DFT results

Formula, Space group, System, Method, Remark, Result
Li6Mg5Ni14Cu4Bi16, #166, (0001) surface plane, r²SCAN, "on (0001), next to Ni", energy of H2's fragments side by side in r2SCAN -0.10 eV
BeAs2O6, #15, -, HSE06, -, calculated least direct gap 5.46 eV
Fe2Pd5Pt2, #12, (3 1 -3) surface plane, r²SCAN, -, surface energy 1.66 J/m²
BaAu2O4, #65, -, HSE06, -, calculated band gap 3.09 eV
ZnGaPS, R3m, -, HSE06+D3, -, net moment 0.00 μB per atom
ZrZnGa22As24, #119, -, r²SCAN, -, volume 23.0 Å³ per atom
RbRhTe2, #166, -, r²SCAN, -, shear modulus 25 GPa; Young's modulus 62 GPa
Li5AuO4, #12, -, DD-r2SCANH with spin-orbit coupling, -, excess of the least direct gap over the band gap by DD-r2SCANH 0.00 eV
WIr2, #11, -, "r2SCAN, from the Fermi surface", -, mean plasma frequency 2.57 eV
magnesium tantalate, #150, -, NEVPT2, -, energy of Ni²⁺'s ³T2 band 0.73 eV; energy of Ni²⁺'s ³T1(F) band 1.27 eV; energy of Ni²⁺'s ³T1(P) band 2.98 eV
Zn2In2Al7P9, #44, -, r2SCAN+rVV10, -, density 3.22 g/cm³; energy above competing phases 75 meV/atom; cohesive energy 3.85 eV/atom
ScNiAl, #189, -, r²SCAN, -, bulk modulus 117 GPa
Ra2ZnTeO6, #225, -, r²SCAN, -, electronic permittivity by r2SCAN 4.50
Ce3Y5O13, #148, (40-41) surface plane, PET-MAD, -, "adsorption energy of whole CH4 by a learned potential, which relaxed the structures -0.32 eV"
La7Nb16N32, #6, -, r²SCAN, -, energy of formation -1.29 eV per atom
(H2S)(As4S4), #2, non-spin-polarized, r2SCAN+rVV10, -, density 3.12 g/cm³; cohesive energy 3.09 eV/atom
ordered Hf0.5Zr0.5N, #194, (10-12) surface plane, r²SCAN, -, surface energy 2.16 J/m²
W2PO8F, #5, -, HSE06+D3, -, calculated band gap 2.82 eV
ordered Ga0.5Al0.5N, #65, -, r²SCAN, -, density 4.56 g/cm³; energy above competing phases 51 meV/atom; cohesive energy 5.09 eV/atom
Rb3Sc2AlF12, #2, -, "r2SCAN, of the electrons alone, at long wavelengths", -, refractive index 1.427; birefringence 0.013
YAgTe2, #113, -, r²SCAN, -, energy of formation -1.09 eV per atom
δ-Ni2Al3, -, "(01-12) surface plane, non-spin-polarized", r²SCAN, -, surface energy 2.02 J/m²
KLi3TiO4, #88, -, r2SCAN+rVV10, -, shear modulus 41.2 GPa; Young's modulus 102 GPa
Li2BiTaO6, #146, -, r2SCAN+rVV10, -, energy of formation -2.18 eV per atom